1. AgPuH2Cl8 [P-1]: HSE06 theoretical E_gap 1.37 eV
2. silver rhodium sulfide (AgRhS2) [P21/m]: HSE06 theoretical E_gap 1.64 eV
3. Ca2YSbO6 [Pc]: HSE06 theoretical E_gap 5.76 eV
4. UCl3·7H2O [P-1]: HSE06 theoretical E_gap 2.79 eV
5. lutetium iridium oxide (Lu3IrO7) [P21/m]: HSE06 theoretical E_gap 1.81 eV
6. Nb3V2Mo3 intermetallic [Immm]: r2SCAN theoretical E_gap 0.00 eV
7. yttrium chromite (YCrO3) [C2/c]: HSE06 theoretical E_gap 4.21 eV
8. La4Ru [I41/amd]: r2SCAN theoretical E_gap 0.00 eV